DFT results

Task: estimate the r²SCAN+rVV10 result for the reaction Ru(chd)(CO)3 → Ru(chd)(CO)2* + CO* (Ru(chd)(CO)3 = tricarbonyl(1,3-cyclohexadiene)ruthenium) at a full inhibitor layer of bis(dimethylamino)dimethylsilane (bound by SiMe2(NMe2)2 → SiC6H17N2* + ½ H2; 1.9 per nm²) on bare ruthenium(0001) (1.57 nm² surface unit cell) (remark: the inhibitors move aside, over an unknown barrier).
Answer: smaller reactive Ru-C separation at the transition state 2.58 Å and reacting Ru-C distance at the transition state (longer of two) 3.00 Å